Calculated properties

Na2AgCeBr6 [C2]
functional: HSE06 hybrid DFT
computed band gap: 4.58 eV

NpCa2Na3S6 [C2/m]
functional: HSE06 hybrid DFT
computed band gap: 1.90 eV

Tl2TeBr2Cl4 [I4/m]
functional: HSE06 hybrid DFT
computed band gap: 2.89 eV

FeSn2B2O6 [C2/m]
functional: GW (G0W0@r2SCAN)
computed band gap: 1.20 eV

RhIn3Na3O8 [R-3m]
functional: r2SCAN meta-GGA
computed band gap: 0.32 eV

In3Mg2Li [Cmmm]
functional: r2SCAN meta-GGA
computed band gap: 0.00 eV

SnAu4Pd [C2/m]
functional: HSE06 hybrid DFT
computed band gap: 0.00 eV

C15H18FeLiN [P-1]
functional: HSE06 hybrid DFT
computed band gap: 4.69 eV

AcLi2KSb2 [P-3m1]
functional: HSE06 hybrid DFT
computed band gap: 1.20 eV

TaTe2Br2 [C2/m]
functional: HSE06 hybrid DFT
computed band gap: 0.46 eV

Pt7RhLa2P [Amm2]
functional: r2SCAN meta-GGA
computed band gap: 0.00 eV

In2Te5(II) [C2/c]
functional: HSE06 hybrid DFT
computed band gap: 1.36 eV

CuSeO4 [Pnma]
functional: HSE06 hybrid DFT
computed band gap: 3.97 eV

Cu2CaSi [R3m]
functional: r2SCAN meta-GGA
computed band gap: 0.00 eV

NpSrCsCl6 [P-31c]
functional: HSE06 hybrid DFT
computed band gap: 3.84 eV

Zn2Cu2Mg3P4 [P-3m1]
functional: HSE06 hybrid DFT
computed band gap: 0.15 eV

ordered Hg0.5Zn0.5S [I-42d]
functional: HSE06 hybrid DFT
computed band gap: 1.62 eV

Pt5MgP [P4/mmm]
functional: r2SCAN meta-GGA
computed band gap: 0.00 eV

C3N [Cmmm]
functional: r2SCAN+rVV10
computed band gap: 0.00 eV

AgBi2SnSe5 [Cmc21]
functional: HSE06 hybrid DFT
computed band gap: 0.00 eV

IrFeLaGe2 [I-4m2]
functional: HSE06 hybrid DFT
computed band gap: 0.00 eV

CaZn2GaAl [Imm2]
functional: r2SCAN meta-GGA
computed band gap: 0.00 eV

CaNa4P2 [R-3m]
functional: HSE06 hybrid DFT
computed band gap: 1.59 eV

CdZnTeSe [Cc]
functional: GW (G0W0@r2SCAN)
computed band gap: 1.99 eV

GaRb2BS4 [Fddd]
functional: HSE06 hybrid DFT
computed band gap: 3.94 eV

C11H11ClN2O [P21]
functional: HSE06 hybrid DFT
computed band gap: 3.61 eV

C17H15ClO3S [P-1]
functional: HSE06 hybrid DFT
computed band gap: 4.22 eV

CaGe2As2 [P42mc]
functional: HSE06 hybrid DFT
computed band gap: 0.19 eV

VIn2Br5 [Fmm2]
functional: HSE06 hybrid DFT
computed band gap: 2.14 eV

RhAg3Cl6 [P21/c]
functional: HSE06 hybrid DFT
computed band gap: 2.52 eV

NiNaP3O9 [R3]
functional: HSE06 hybrid DFT
computed band gap: 6.22 eV

BaH2At [Fmmm]
functional: HSE06 hybrid DFT
computed band gap: 3.69 eV